First-principles data

Ta6GeSi in Pm-3, no. 200, Al(Si), 1-in-4 replacement by GGA-PBEsol -> energy of substitution 0.70 eV